{"formula": "PrLa₄N₅", "sg": "Immm", "xc": "r2SCAN meta-GGA", "conduction-band effective mass [m_0]": 0.22}